Al₂NiSc (Cmcm) by r2SCAN => atomic volume 15.8 A^3/atom
MgNiPt₂ (P4/mmm) by r2SCAN => atomic volume 14.1 A^3/atom
HfRh₉Sc₂ (P4/mmm) by r2SCAN => atomic volume 14.9 A^3/atom
BaPd2Al2 (I4/mmm) by r2SCAN => atomic volume 21.9 A^3/atom